First-principles data

We ran MS-PBEl on Re substituting for Sr (6-fold site) in Sr3SiO5 (space group P4/ncc) (1 in 12) and found that its total magnetic moment per cell is 5 μ_B and its largest on-site spin moment is 3.686 μ_B. We ran PBEsol on the (010) surface plane of GaAl4P4As (space group Cm, #8) (slab thickness = 5.8 Å) and found that its conduction band minimum below the vacuum level is 5.20 eV.